When chalcopyrite cadmium tin diarsenide is calculated with r2SCAN, the modulus of rigidity (G) is 25.7 GPa and the Young's modulus (Y) is 66.7 GPa. Measurements on it find a Young's modulus of 75.3 GPa.
When tetragonal Cu$_2$InGaS$_4$ (copper indium gallium sulfide) (I-4) is calculated with a learned potential, harmonic, on a structure that the potential relaxed and DFT didn't, the wavenumber of the lowest-lying q = 0 optical phonon computed with an ML potential (negative for an unstable mode) is 69 cm⁻¹, the highest Γ-point phonon frequency without LO-TO splitting (machine-learning potential) is 356 cm⁻¹, the MLIP-predicted frequency of the softest cell-doubling mode (negative for an unstable mode) is 57 cm⁻¹, the MLIP minimum phonon frequency ω$_{min}$ (negative if imaginary, otherwise 0) is 0 cm⁻¹, the upper limit of the phonon spectrum predicted by an ML potential is 387 cm⁻¹ and the average vibrational frequency calculated with a machine-learned force field is 209 cm⁻¹.
When monoclinic Cu$_2$Al$_2$Te$_3$S (C2) is calculated with HSE06, the calculated minimum direct band gap is 2.06 eV and the calculated band gap in the presence of spin-orbit coupling is 1.94 eV.
We ran r2SCAN on the (100) face of monoclinic yttrium pentaphosphide (YP$_5$) (P2$_1$/m) (remark: may be polar) and found that its surface energy γ is 1.25 J/m2.
We ran r2SCAN on cubic Ti$_3$PtN (titanium platinum nitride) (Pm-3m) and found that its crystal density is 8.62 g/cc, its decomposition energy (negative if stable) is 18 meV atom⁻¹, its cohesive energy per atom is 6.24 eV/atom and its density of states at the Fermi level is 0.45 per eV per atom.
When tetragonal intermetallic Sc$_2$Co (I4/mcm) is calculated with PBEsol, the magnetic moment per atom is 0.00 μ_B/atom.
We ran r2SCAN on Sr3Ni2O6 (I4/mmm) and found that its magnetic moment per atom is 0.00 μ_B/atom.
We ran r2SCAN+rVV10 on tetragonal Zr$_3$Te$_2$ (zirconium telluride) (I4/mmm) and found that its heat of formation is -0.85 eV/atom.